{"compound": "unsupported 8-cation-layer (101) slab cleaved from ferroelectric o-Hf₀.₅Zr₀.₅O₂ (Pca21)", "system": "polar along c, Hf and Zr ordered in alternate layers, after adsorption of 3 HF on each face of the 37 Å² cell", "method": "one-shot HSE06 on r2SCAN+rVV10 orbitals and geometries", "remark": "not checked against measurements; the bare film is only metastable; it may have no barrier to the lower form; sensitive to the arrangement of H; only metastable", "change in ionisation energy from the bare film (from the bulk band edge, mean of both faces) [eV]": 0.57}
{"compound": "the reaction CH3OH* → CH2OH* + H* on Ru(0001) precovered with 2.5 acac per nm²", "system": "1.59 nm² cell, acac: acetylacetonate", "method": "harmonic transition-state theory on optB88-vdW//rev-vdW-DF2", "remark": "the same calculation in rev-vdW-DF2 missed its lab check on clean surfaces' barriers; the barrier may be too high, as the path starts above the reactants' lowest state", "log10 of the forward rate constant in s⁻¹ (200 °C)": 2.4, "log10 of the forward rate constant in s⁻¹ (300 °C)": 4.1, "log10 of the forward rate constant in s⁻¹ (400 °C)": 5.3, "log10 of the backward rate constant in s⁻¹ (300 °C, per site at unit coverages)": 3.4, "log10 of the reaction probability per collision from the gas (300 °C, if the layer doesn't block it)": -5.6}